| compound | symmetry | system | functional | remark | result |
|---|---|---|---|---|---|
| gaseous MoO2Br2 | - | name: dibromodioxomolybdenum | ωB97X-D3(BJ) | - | molybdenum–oxygen distance (centre to ligand) 1.656 Å; molybdenum–bromine distance (centre to ligand) 2.385 Å; Br-Mo-Br bond angle 111 °; smallest ∠(Br–Mo–O) 109 °; widest angle at molybdenum between Mo–Br and Mo–O bonds 110 °; O-Mo-O bond angle 107 ° |
| amorphous SiO2 with 4.1 OH per nm² | - | reaction O-H* + Hf(MeCp)2Me(OMe) → O-Hf(MeCp)2Me* + MeOH (Hf(MeCp)2Me(OMe) = methoxo(methyl)bis(methylcyclopentadienyl)hafnium) at a full inhibitor layer of (dimethylamino)trimethylsilane (bound by SiMe3(NMe2) + H* → SiC3H9* + C2H7N; 2.8 per nm²), 1.45 nm² cell, gas at 10 Pa | transition-state theory on r²SCAN+rVV10 | not checked against measurements; a higher saddle may lie on the way; one patch of a glass that a learned potential made; the slab has a lower form; with estimated vibrations | Arrhenius parameter Ea for the rate constant from the adsorbed state at 250 °C 3.11 eV; base-10 logarithm of the Arrhenius A factor for reaction from the adsorbed precursor state in s⁻¹ at 250 °C 10.1; log10(k/s⁻¹) from the adsorbed state at 250 °C -19.9; log10 of the reaction probability at 250 °C -32.9 |
| free-standing rock-salt (Fm-3m) ZnO(100) slab with 8 cation layers | - | no adsorbates | LDA on r²SCAN+rVV10 geometries | not checked against measurements | surface formation energy (mean of both faces) 0.97 J/m2; energy above the bulk wurtzite phase (P63mc) 353.6 meV per cation; energy of the crystal that it was cut from relative to the bulk wurtzite (P63mc) phase 216.6 meV per cation; magnitude of the vacuum-level step across the film 0.00 eV |
| bare (100) face of TiN | - | reaction GaMe3 → C3H8Ga* + H* (by C-H scission, on the surface's metal atoms; GaMe3 = trimethylgallium), 1.16 nm² surface unit cell, gas-phase pressure of 10 Pa | transition-state theory on rev-vdW-DF2//r²SCAN+rVV10 | this method missed its lab check on sticking probabilities; assumes that the H is carried off | base-10 logarithm of the per-site net rate in s⁻¹ at 150 °C, assuming no competing reactions -8.6; base-10 logarithm of the per-site net rate in s⁻¹ at 250 °C, assuming no competing reactions -7.3; base-10 logarithm of the per-site net rate in s⁻¹ at 350 °C, assuming no competing reactions -6.5; base-10 logarithm of the per-site net rate in s⁻¹ at 450 °C, assuming no competing reactions -5.8 |
| beryllium–mercury neutral-atom pair in isolation | - | head-on approach along the lowest potential curve found, at the stated c.m. energy | scalar-relativistic PBE0 | not checked against measurements | closest-approach distance at 1000 eV 0.4004 Å; closest-approach distance at 3000 eV 0.256 Å |
| Ir-Al compound IrAl | Pm-3m, cubic | unsupported nanowire of diameter 0.98 nm with its axis along [110], made, modeled as a periodic Al12Ir12 cell of 24 atoms | RPBE on rescaled r²SCAN geometries | - | Fermi-level DOS per atom 0.647 states/(eV atom) |
| Ti substitution for Cu at the (112)[1-10] symmetric tilt GB in CuAl2 (θ phase) | - | areal solute density 1/0.83 nm⁻² | r²SCAN | not checked against measurements; the fracture surfaces are metastable | Δ(2γ_int) per solute atom in the Rice-Wang model, solute in the as-cleaved position (negative = embrittling) 0.61 eV; ΔW_sep per unit area, no solute redistribution after cleavage 0.12 J/m2; ΔE_seg,surf vs substitutional site in bulk CuAl2, as-cleaved solute position, negative if bound -0.83 eV |
| CH3CC/IrSi(011), Si-terminated, axes b < a < c | - | - | optB88-vdW//rev-vdW-DF2 | the same calculation in rev-vdW-DF2 missed its lab check | formation energy (reference species: CH4(g), H2(g)) 3.62 eV |
| symmetric [1-10] tilt grain boundary on the (221) plane in rutile SnO2 | - | - | PBEsol | not checked against measurements | γGB 1.470 J/m2 |
| In2O3 with an amorphous structure | - | In atom (bonded to 6 O; 3.77 Å from the defect) at an O vacancy holding one H (charge +1; as H on metal; the missing O was bonded to 4 In; nearest metals In at 2.0 Å, In at 2.5 Å, In at 2.6 Å, In at 3.0 Å and In at 3.7 Å) | r²SCAN | not checked against measurements; a learned potential made the glass; without the cell's charged background, about 0.2 eV higher per unit of positive charge; with the core hole its sign may differ | initial-state contribution to the In 1s binding energy shift from the average over In atoms in the defect-free film -0.27 eV; defect-induced initial-state shift in the In 1s binding energy of the same atom 0.07 eV |
| single Ir adatom at an A-type step on Ir(111) with In in every other edge site | - | - | r²SCAN+rVV10 | the adatom is metastable, as it's lower once it enters or rearranges the surface; the added element's arrangement is assumed | minimum Ir distance at the step's foot 2.52 Å; Bader atomic charge at the step foot -0.20 e; absolute value of the Hirshfeld magnetic moment at the step's foot 0.00 μ_B |
| monolayer NbOCl2 (NbOI2 type) | - | εxx = εyy = +4%, uniform P → −P switching in a fixed cell | PBEsol | not checked against measurements | switching barrier 168.71 meV per 8-atom cell |
| yttrium–niobium neutral-atom pair in isolation | - | lowest-lying state found, classical elastic scattering, repulsive part of the interaction, vs. relative kinetic energy | scalar-relativistic r²SCAN | not checked against measurements | diffusion cross section at 100 eV 4.76 Å²; diffusion cross section at 300 eV 3.07 Å²; diffusion cross section at 1000 eV 1.68 Å²; diffusion cross section at 3000 eV 0.868 Å² |
| clean Mo(110) | - | ordered monolayer of the thiol C12H26S (R-SH → RS* + ½ H2, R = dodecyl), 1-molecule cell, 3.58 molecules/nm² | r²SCAN+rVV10 on rev-vdW-DF2 geometries | this kind of calculation missed its lab check; such changes were mostly too negative | work-function modification Δϕ due to the coating -1.67 eV |
| Si•(Si₂Ge) dangling bond near the SiO2/Si0.5Ge0.5(001) interface with the Si0.5Ge0.5 held to the Si in-plane lattice | - | 0.8 Å into the Si0.5Ge0.5 from interface 2, total charge 0, reaction: Si• + HF → Si-F + H | LC-ωPBE | one path at one site in one model; the bonds that change differ from those named; the released atom ends up bonded, not free; not checked against measurements | Ea,fwd 1.36 eV; reverse energy barrier 1.97 eV; reaction energy, ΔE -0.60 eV |
| anatase TiO2 | I41/amd, tetragonal | vanadium-on-Ti substitution, ground-state structure at each charge state q | HSE06 | the supercell may bias an open shell's anisotropy; not checked against measurements | (+1/0) charge transition level above the VBM at -1.5% hydrostatic volume change 2.099 eV; (+1/0) charge transition level above the VBM at -2% biaxial strain in the (001) plane 2.242 eV; (+1/0) charge transition level above the VBM at -1% strain under uniaxial stress along [100], most favorable defect orientation 2.098 eV |
| aqueous [Zn(OH)3(H2O)]⁻ ion | - | distorted tetrahedral, singlet | B3LYP-D4/C-PCM with no outer waters | - | highest harmonic frequency 3827 cm-1 |
| Zr(NEtMe)4 adsorbed on Si(111), with one CH3 on each top Si atom | - | molecular adsorption, coverage 0.65 nm⁻² | HSE06-D3//r²SCAN+rVV10 | not checked against measurements | binding energy to the surface (negative if bound) -0.69 eV |
| atomic H adsorbed on Al/Ni-terminated NiAl(110) precovered with 8.5 CO per nm² | - | 0.94 nm² cell | optB88-vdW//rev-vdW-DF2 | the same calculation in rev-vdW-DF2 missed its lab check on clean surfaces | H2(g)-referenced formation energy 0.19 eV; adsorption energy difference from the bare surface (positive if weaker) 0.44 eV |
| C40 MoSi2 | - | Ru_i center | DD-RSH-CAM + a hydrogenic model with r²SCAN's band mass | an unsure finite-size correction; a lower state may be missing; less sure for a partly filled d or f shell; this method missed its lab check | (0/-1) level relative to the valence band maximum 0.00 eV; (0/-1) level's depth below the conduction band minimum 0.36 eV; (-1/-2) level relative to the valence band maximum 0.00 eV; (-1/-2) level's depth below the conduction band minimum 0.36 eV |
| surface decomposition of W(CH3)* to W* + CH3* over W(110) | - | - | harmonic transition-state theory on r²SCAN+rVV10//rev-vdW-DF2 | the same calculation in rev-vdW-DF2 missed its lab check on barriers | log10 of the forward rate constant in s⁻¹ at 200 °C 7.4; log10 of the forward rate constant in s⁻¹ at 300 °C 8.1; log10 of the forward rate constant in s⁻¹ at 400 °C 8.5; log10 of the reverse rate constant in s⁻¹ at 300 °C, per site at unit coverages 6.0 |
| second transition state in the aqueous cleavage of the Sn-O bond of Sn(CH3)(OH)2-OSn(OH)2CH3 (a cluster model of a tin-oxo resist) by HF2⁻ | - | 3 further explicit waters, etchant at 1 mol/L, a path on which the metal first binds the new group; at this point: Sn-F forms | B3LYP-D4/C-PCM | - | interatomic distance r(Sn-O) for the bond to the departing group 1.997 Å; imaginary-mode frequency νi (magnitude) 65 cm-1; forming Sn–F bond distance 2.958 Å; angle θ between the incipient bond and the bond to the leaving group (LG) 162 ° |
| OH adsorbed on GaN(0001), with OH on three in four of the top Ga atoms and H2O on the rest | - | molecular adsorption, coverage 0.95 nm⁻² | rev-vdW-DF2//r²SCAN+rVV10 | not checked against measurements; a self-trapped state could be lower; the gap nearly closes, so it's sensitive to the cell and method; the slab has an unscreened polarization field; the surface is metastable, as it has a lower form; at best metastable, as a reacted form is lower in r2SCAN+rVV10; a bond of the surface opens | binding energy to the surface (negative if bound) -0.94 eV |
| the reaction AlH(CH3)2Br* → Al(CH3)2Br* + H* on Al-terminated Al3Ti(110) | - | - | harmonic transition-state theory on rev-vdW-DF2 | this method missed its lab check on barriers | log10 of the forward rate constant in s⁻¹ at 200 °C 12.3; log10 of the forward rate constant in s⁻¹ at 300 °C 12.4; log10 of the forward rate constant in s⁻¹ at 400 °C 12.4 |
| [Mg(C2O4)(H2O)4](aq) | - | octahedral, singlet, ligand bound by 2 carboxyl O; ligand, in any protonation state: oxalate | ωB97M-V/SMD//B3LYP-D4 with 12 explicit outer waters | - | total IAO charge of the explicit outer hydration shell 0.16 e |
| gaseous TiH2Cl2 | - | name: dichlorodihydridotitanium | ωB97X-D3(BJ) | - | Hirshfeld charge of the titanium atom 0.47 e; Hirshfeld partial charge on each hydrogen atom -0.11 e; Hirshfeld partial charge on each chlorine atom -0.13 e |
| amorphous In-Zn oxide (In:Zn = 1:2) | - | O atom (bonded to 4 Zn; 3.53 Å from the defect) at an O vacancy holding two H (charge +2; as one H on metal and a hydroxyl; the missing O was bonded to 2 In and 2 Zn; nearest metals Zn at 1.9 Å, In at 2.0 Å, In at 2.3 Å, Zn at 3.0 Å and Zn at 3.5 Å) | LAK on r²SCAN geometries | such values missed their lab check; a learned potential made the glass | ¹⁷O QCC (C_Q) 0.79 MHz |
| free-standing 2H-WSe2 monolayer with an adsorbed Ti atom | - | - | rev-vdW-DF2 | the same atoms are lower as another defect; not checked against measurements | ΔHf for q = 0 with hcp Ti as the reservoir 3.59 eV |
| a-Al2O3 (7.2 OH/nm²) | - | reaction PhPO3H2 → C6H6O3P* + H* (by O-H scission; PhPO3H2 = phenylphosphonic acid), 1.11 nm² surface unit cell, gas-phase pressure of 10 Pa | transition-state theory on HSE06-D3(BJ)//r²SCAN+rVV10 | r2SCAN+rVV10 missed its lab check on sticking probabilities; a lower path may exist; includes a surface proton's move; one patch of a glass that a learned potential made; other bonds change too; the slab has a lower form; with estimated vibrations | log10(k/s⁻¹) from the adsorbed state at 250 °C 5.3 |
| a-In–Ga–Zn–O with cation ratio In:Ga:Zn = 2:3:1 | - | Ga atom (bonded to 4 O; 1.72 Å from the defect) at an O vacancy (charge +2; the missing O was bonded to 2 In, 1 Ga and 1 Zn; nearest metals Ga at 1.7 Å, Zn at 2.1 Å, In at 2.4 Å, In at 2.5 Å and In at 3.5 Å) | HSE06 on r²SCAN geometries | such values missed their lab check; a learned potential made the glass; includes a lasting rearrangement of the glass | ⁷¹Ga quadrupole coupling constant (C_Q) 16.7 MHz |
| L21 MgNi2Sn | - | crystal structure from r2SCAN | PBEsol + Boltzmann transport with a constant mean free path | the same calculation in r2SCAN missed its lab check | apparent carrier conc. n_Hall at 295 K (from magnitude of avg. RH) 10.3 ×10²² cm⁻³; Hall-effect mobility at 295 K per nm of carrier mean free path 0.743 cm²/Vs |
| aluminum antimonide (AlSb) | F-43m, cubic | Si_i center, at the chemical-potential limit giving the lowest formation energy, Δμ(Si) = 0 eV (elemental reference) | r²SCAN+rVV10 with HSE06 band edges | a lower state may be missing; not checked against measurements | defect formation energy ΔHD,q (q = +2, EF = EV) 1.68 eV; defect formation energy ΔHD,q (q = +1, EF = EV) 2.46 eV; defect formation energy ΔHD,q (q = 0, EF = EV) 3.48 eV; defect formation energy ΔHD,q (q = -1, EF = EV) 4.99 eV; defect formation energy ΔHD,q (q = -2, EF = EV) 6.46 eV; defect formation enthalpy with the Fermi energy at midgap 3.33 eV |